First-principles data

compound  space group  case  method  remark  result
orthorhombic CrRu2 intermetallic  Pnma  (100)-oriented surface, 7.7 Å film  rev-vdW-DF2  -  density of electronic states g(E) within roughly 0.2 eV on either side of the Fermi level 1.211 states/eV per atom
monoclinic Ca2Pd2Ga intermetallic  C2/c  (100)-oriented surface, 4.8 Å film  hybrid DFT (HSE06)  doubtful  density of electronic states g(E) within roughly 0.2 eV on either side of the Fermi level 0.495 states/eV per atom
rhombohedral CoPt2Pd intermetallic  R-3m  (11-20)-oriented surface, 8.1 Å film  hybrid DFT (HSE06)  -  density of electronic states g(E) within roughly 0.2 eV on either side of the Fermi level 0.380 states/eV per atom; spin polarisation near the Fermi level -41.37 %; highest spin magnetic moment among all atomic sites 2.485 μB
Nb2W intermetallic  -  film, in (001) orientation,, about 10 Å thick  hybrid DFT (HSE06)  -  density of electronic states g(E) within roughly 0.2 eV on either side of the Fermi level 0.834 states/eV per atom
rhombohedral Sc2SiTe  R-3m  -  vdW-DF3-opt1  -  density of electronic states g(E) within roughly 0.2 eV on either side of the Fermi level 0.200 states/eV per atom; mean magnitude of the group velocity on the Fermi surface 5.544 10⁵ m/s
hexagonal americium chloride AmCl3  P63/m  -  OFR2  doubtful  density of electronic states g(E) within roughly 0.2 eV on either side of the Fermi level 1.542 states/eV per atom; spin polarisation near the Fermi level 100 %
SrMgZn intermetallic  -  film, in (001) orientation,, about 8 Å thick (on the ordered crystal's own axes), with Ca for the outermost Sr  DFT (PBEsol)  -  density of electronic states g(E) within roughly 0.2 eV on either side of the Fermi level 0.706 states/eV per atom
tetragonal IrNi2 intermetallic  I4/mmm  (001)-oriented surface, 20.6 Å film  DFT (PBEsol)  -  density of electronic states g(E) within roughly 0.2 eV on either side of the Fermi level 1.764 states/eV per atom